DFT results

crystal & symmetry & system & method & result \\
\hline
hexagonal intermetallic Mn$_3$Ir & P6$_3$/mmc & - & DFT (r2SCAN) & volume 11 Å³ per atom \\
monoclinic cobalt platinum nickel silicide (CoPt$_3$Ni$_4$Si$_8$) & Cm & -1.5% [001] uniaxial strain & DFT-PBEsol & longest distance from Pt to its first shell of neighbours 2.851 Å; mean transverse strain 0.498 % \\
NbSSe & R3m & - & PBE+D3(BJ) & volume 20 Å³ per atom \\
monoclinic ordered Hf$_{0.25}$Ti$_{0.75}$Si$_{0.5}$Ge$_{0.5}$ & Pm & P = 1.5 GPa & DFT-PBEsol & longest distance from Si to its first shell of neighbours 2.907 Å; change in volume -0.994 % \\
trigonal ordered Sb$_2$Se$_{0.75}$Te$_{0.25}$ & P3m1 & (0001) plane strained biaxially by -1.2% & DFT-PBEsol & volume 28 Å³ per atom \\
rhombohedral cobalt nickel silicide (Co$_2$Ni$_3$Si$_{10}$) & R-3m & (0001) plane strained biaxially by -1.6% & SevenNet-l3i5 (machine-learned potential) & volume 13 Å³ per atom \\
monoclinic ordered NiGe$_{0.25}$Si$_{0.75}$ & Pm & - & optB88-vdW & density of states within about 0.2 eV of the Fermi level 0.266 states/eV per atom \\
cubic TaB (tantalum monoboride) & Fm-3m & - & DFT (r2SCAN) & density of states within about 0.2 eV of the Fermi level 0.167 states/eV per atom; mean Fermi velocity 6.290 10⁵ m/s \\
tetragonal europium samarium selenide (EuSm$_2$Se$_4$) & I-42d & - & PBE+U & volume 26 Å³ per atom \\
orthorhombic yttrium gallium indium arsenide (Y$_2$GaIn$_2$As) & Amm2 & - & DFT-PBE & volume 24 Å³ per atom \\
orthorhombic ZrSi$_3$O$_8$ & C222 & - & GW (G0W0 from PBE) & calculated band gap 6.6 eV \\
orthorhombic lithium nickel copper germanide (LiNi$_3$Cu$_3$Ge) & Amm2 & - & r2SCAN+rVV10 & density of states within about 0.2 eV of the Fermi level 0.461 states/eV per atom \\